Calculated properties

vapor-phase ligand metathesis of RhCl(CO)2 with SiF4 giving RhF(CO)2 and SiClF3; PW6B95-D3(BJ)//ωB97X-D3(BJ) (remark: not checked against measurements); transition-state enthalpy at 298 K (relative to the separated reactants, singlet path, step 1 of 2) -7.3 kJ/mol
the gas-phase ligand exchange IrCl(CO)3 + Si2H6 → IrH(CO)3 + SiH3SiH2Cl; PBE0-D3(BJ)//ωB97X-D3(BJ) (remark: not checked against measurements); transition-state enthalpy at 298 K (relative to the separated reactants, singlet path, step 2 of 2) 27.6 kJ/mol
gas-phase insertion MoHCp(CO)3 + SiH2 → Mo(SiH3)Cp(CO)3; ωB97M-V//ωB97X-D3(BJ) (remark: this method missed its lab check on activation energies; a lower saddle may exist; one step's saddle wasn't found in DFT); transition-state enthalpy at 298 K (relative to the separated reactants, singlet path, step 2 of 2) -57.1 kJ/mol
gas-phase ligand exchange between Ta(N(CH3)2)5 and SiH2Cl2 giving Ta(N(CH3)2)4Cl and SiH2ClN(CH3)2; PBE0-D3(BJ)//ωB97X-D3(BJ) (remark: not checked against measurements); transition-state enthalpy at 298 K (relative to the separated reactants, singlet path, step 2 of 2) -17.3 kJ/mol
gas-phase conversion of RhF6 to RhClF5 via protonolysis by HCl with release of HF; CCSD(T)//ωB97X-D3(BJ) (remark: the same calculation in ωB97M-V missed its lab check on activation energies; DFT didn't confirm the whole path; its basis overbinds saddles with such heavy atoms, so the barrier is probably too low); transition-state enthalpy at 298 K (relative to the separated reactants, quartet path, step 2 of 2) -21.4 kJ/mol
gas-phase ligand exchange CpMo(CO)2(allyl) + GeH4 → CpMo(CO)2H + GeH3CH2CHCH2; r2SCAN-D4//ωB97X-D3(BJ) (remark: not checked against measurements); transition-state enthalpy at 298 K (relative to the separated reactants, singlet path, step 2 of 2) 165.7 kJ/mol
vapor-phase ligand metathesis of ZrF4 with SiH2Cl2 giving ZrHF3 and SiHCl2F; PBE0-D3(BJ)//ωB97X-D3(BJ) (remark: not checked against measurements); transition-state enthalpy at 298 K (relative to the separated reactants, singlet path, step 1 of 2) 68.8 kJ/mol
gas-phase ligand exchange Ru(CH3)Cp(CO)2 + GeH4 → RuHCp(CO)2 + GeH3CH3; PW6B95-D3(BJ)//ωB97X-D3(BJ) (remark: not checked against measurements; part of the path wasn't followed, so the barrier may be higher; a far lower saddle may exist); transition-state enthalpy at 298 K (relative to the separated reactants, singlet path, step 1 of 2) 186.3 kJ/mol
gas-phase ligand exchange Rh(hfac)(CO)2 + Si2H6 → RhH(CO)2 + CF3C(O)CHC(CF3)OSiH2SiH3, hfac: hexafluoroacetylacetonate; PW6B95-D3(BJ)//ωB97X-D3(BJ) (remark: not checked against measurements); transition-state enthalpy at 298 K (relative to the separated reactants, singlet path, step 1 of 2) 54.4 kJ/mol
vapor-phase ligand metathesis of WO2Cl2 with BBr3 giving WO2BrCl and BBr2Cl; PBE0-D3(BJ)//ωB97X-D3(BJ) (remark: not checked against measurements); transition-state enthalpy at 298 K (relative to the separated reactants, singlet path, step 1 of 2) 27.6 kJ/mol
the gas-phase protolysis Pt(MeCp)(CH3)2I + HI → Pt(MeCp)(CH3)I2 + CH4; r2SCAN-D4//ωB97X-D3(BJ) (remark: the same calculation in ωB97M-V missed its lab check on activation energies); transition-state enthalpy at 298 K (relative to the separated reactants, singlet path, step 2 of 2) 85.5 kJ/mol
ligand exchange Ir(acac)(COD) + BCl3 → Ir(COD)Cl + BCl2OC(CH3)(CHC(CH3)(O)) in the gas phase, acac: acetylacetonate, cod: 1,5-cyclooctadiene; ωB97M-V//ωB97X-D3(BJ) (remark: not checked against measurements); transition-state enthalpy at 298 K (relative to the separated reactants, singlet path, step 2 of 2) -38.1 kJ/mol
vapor-phase ligand metathesis of ReF6 with BH3 giving ReHF5 and BH2F; CCSD(T)//ωB97X-D3(BJ) (remark: not checked against measurements; strong spin-orbit coupling is left out; its basis overbinds saddles with such heavy atoms, so the barrier is probably too low); transition-state enthalpy at 298 K (relative to the separated reactants, doublet path, step 1 of 2) 29.9 kJ/mol
vapor-phase ligand metathesis of HfI4 with TiCl4 giving HfClI3 and TiCl3I; PW6B95-D3(BJ)//ωB97X-D3(BJ) (remark: not checked against measurements; a lower saddle may exist); transition-state enthalpy at 298 K (relative to the separated reactants, singlet path, step 2 of 2) -15.4 kJ/mol
gas-phase protolysis Pt(MeCp)(CH3)Cl2 + HCl → Pt(MeCp)Cl3 + CH4; PBE0-D3(BJ)//ωB97X-D3(BJ) (remark: the same calculation in ωB97M-V missed its lab check on activation energies); transition-state enthalpy at 298 K (relative to the separated reactants, singlet path, step 2 of 2) 147.6 kJ/mol
gas-phase ligand exchange MoCp2Cl2 + AlCl3 → MoCpCl3 + AlCpCl2; PW6B95-D3(BJ)//ωB97X-D3(BJ) (remark: not checked against measurements; one step's saddle wasn't found in DFT); transition-state enthalpy at 298 K (relative to the separated reactants, triplet path, step 1 of 2) 56.8 kJ/mol
the gas-phase silylation In(CH3)3 + Si2Cl6 → In(SiCl3)(CH3)2 + SiCl3CH3; r2SCAN-D4//ωB97X-D3(BJ) (remark: not checked against measurements; a lower saddle may exist); transition-state enthalpy at 298 K (relative to the separated reactants, singlet path, step 1 of 2) 83.1 kJ/mol
gas-phase oxidative addition IrCp + CH4 → IrH(CH3)Cp; r2SCAN-D4//ωB97X-D3(BJ) (remark: the same calculation in ωB97M-V missed its lab check on activation energies; DFT didn't confirm the whole path; strong spin-orbit coupling is left out); transition-state enthalpy at 298 K (relative to the separated reactants, triplet path, step 2 of 2) -82.9 kJ/mol
oxidative addition reaction RuCl4 + N2H4 → Ru(NH2)2Cl4 in the gas phase; PBE0-D3(BJ)//ωB97X-D3(BJ) (ωB97X-V for some structures) (remark: the same calculation in ωB97M-V missed its lab check on activation energies; DFT didn't confirm the whole path; a ground state's spin is unsure; spin-contaminated; a lower saddle may exist); transition-state enthalpy at 298 K (relative to the separated reactants, singlet path, step 1 of 2) -91.3 kJ/mol
vapor-phase ligand metathesis of ReF6 with TiCl4 giving ReClF5 and TiCl3F; r2SCAN-D4//ωB97X-D3(BJ) (remark: not checked against measurements; strong spin-orbit coupling is left out); transition-state enthalpy at 298 K (relative to the separated reactants, doublet path, step 2 of 2) 47.6 kJ/mol
the gas-phase ligand exchange Pt(acac)2 + Al(CH3)2Cl → Pt(acac)Cl + Al(acac)(CH3)2, acac: acetylacetonate; ωB97M-V//ωB97X-D3(BJ) (remark: not checked against measurements); transition-state enthalpy at 298 K (relative to the separated reactants, singlet path, step 2 of 2) -88.4 kJ/mol
vapor-phase ligand metathesis of B(CH2CH3)(CH3)2 with Zn(C2H5)2 giving B(CH2CH3)2(CH3) and Zn(C2H5)(CH3); PBE0-D3(BJ)//ωB97X-D3(BJ) (remark: not checked against measurements); transition-state enthalpy at 298 K (relative to the separated reactants, singlet path, step 1 of 2) 9.6 kJ/mol
the gas-phase ligand exchange Ni(CH2CHCH2)Cp + SiF4 → NiCpF + SiF3CH2CHCH2; PBE0-D3(BJ)//ωB97X-D3(BJ) (remark: not checked against measurements; spin-contaminated); transition-state enthalpy at 298 K (relative to the separated reactants, singlet path, step 2 of 2) 107.6 kJ/mol
oxidative addition reaction RhCl3 + GeH4 → RhH(GeH3)Cl3 in the gas phase; r2SCAN-D4//ωB97X-D3(BJ) (remark: the same calculation in ωB97M-V missed its lab check on activation energies; a ground state's spin is unsure; part of the path wasn't followed, so the barrier may be higher); transition-state enthalpy at 298 K (relative to the separated reactants, singlet path) -50.8 kJ/mol
the gas-phase ligand exchange Ni(Me-amd)2 + AlH3 → NiH(Me-amd) + AlH2(Me-amd), Me-amd: N,N'-dimethylacetamidinate; PBE0-D3(BJ)//ωB97X-D3(BJ) (remark: not checked against measurements); transition-state enthalpy at 298 K (relative to the separated reactants, triplet path, step 2 of 2) -166.7 kJ/mol
vapor-phase ligand metathesis of MoO2(CH3)Cl with Al(CH3)3 giving MoO2(CH3)2 and Al(CH3)2Cl; PW6B95-D3(BJ)//ωB97X-D3(BJ) (remark: not checked against measurements; the saddle lies below the separated products; part of the path wasn't followed, so the barrier may be higher); transition-state enthalpy at 298 K (relative to the separated reactants, singlet path) -50.0 kJ/mol
gas-phase reaction Ti(N(CH3)2)4 + Si(NH2)4 → Ti(N(CH3)2)3(NH2) + Si(NH2)3(N(CH3)2), second reactant: a molecular model of an amino group; surface modeled: silicon nitride; r2SCAN-D4//ωB97X-D3(BJ) (remark: not checked against measurements; DFT didn't confirm the whole path; a lower saddle may exist); transition-state enthalpy at 298 K (relative to the separated reactants, singlet path, step 2 of 2) 41.6 kJ/mol
the gas-phase ligand exchange MoO2I2 + BCl3 → MoO2ClI + BCl2I; PBE0-D3(BJ)//ωB97X-D3(BJ) (remark: not checked against measurements; a lower saddle may exist); transition-state enthalpy at 298 K (relative to the separated reactants, singlet path, step 2 of 2) 57.5 kJ/mol